DFT results

trigonal TiTa2Si2C5 in P3m1, Ge-on-C substitution (next to 4 Si), substitution level 1/15 by optB88-vdW => density of states within about 0.4 eV of the Fermi energy 0.314 states/eV per atom
Ti2Co4Al3 in P-3m1 by hybrid DFT (HSE06) => density of states within about 0.4 eV of the Fermi energy 0.218 states/eV per atom, DOS spin polarization near E_F 71.21 %, largest single-site spin moment (m_max) 1.690 μ_B
LaYSbTe in R3m, neutral Y vacancy, 28-atom cell by HISS => density of states within about 0.4 eV of the Fermi energy 0.283 states/eV per atom
tetragonal TiZr2Ge2 in P4/mbm, neutral Zr vacancy defect, supercell of 30 atoms by WC => density of states within about 0.4 eV of the Fermi energy 0.857 states/eV per atom
rhombohedral CuAg in R-3m by rVV10 => density of states within about 0.4 eV of the Fermi energy 0.282 states/eV per atom
orthorhombic Cu2Ba2PAs in Amm2 by DFT (r2SCAN) => density of states within about 0.4 eV of the Fermi energy 0.158 states/eV per atom
B3InSb3As in Pmm2 by LAK => density of states within about 0.4 eV of the Fermi energy 0.117 states/eV per atom
cubic Au2ScMg in Fm-3m by DFT (LDA) => density of states within about 0.4 eV of the Fermi energy 0.534 states/eV per atom
tetragonal Pt2TiMgSr in I-4m2, Cd-on-Mg substitution, substitution level 1/5 by hybrid DFT (HSE06) => density of states within about 0.4 eV of the Fermi energy 0.622 states/eV per atom
tetragonal AgPt2Se4 in I41/amd, S-on-Se substitution, substitution level 1/16 by GFN1-xTB (tight binding) => density of states within about 0.4 eV of the Fermi energy 0.491 states/eV per atom
Ti3NbC2N2 in Pm, neutral Nb-on-Ti antisite (site 2 of 4), 32-atom cell by OFR2 => density of states within about 0.4 eV of the Fermi energy 0.360 states/eV per atom
triclinic Mo2NbTa2S10 in P1, N-on-S substitution (site 5 of 10), substitution level 1/20 by SOGGA => density of states within about 0.4 eV of the Fermi energy 0.356 states/eV per atom